First-principles data

At the MS-B86bl level, CrPd5Ru3 in Imm2 (remark: doubtful: it includes the strain energy of another functional's geometry) shows an energy of mixing from CrRu8 and CrPd8 in the I4/mmm structure of 132.6 meV/atom.
At the DFT (PBEsol) level, CrPd6Ru2 in Immm (remark: doubtful: the cell and its end members may not have kept one structure) shows an energy of mixing from CrRu8 and CrPd8 in the I4/mmm structure of 102.7 meV/atom.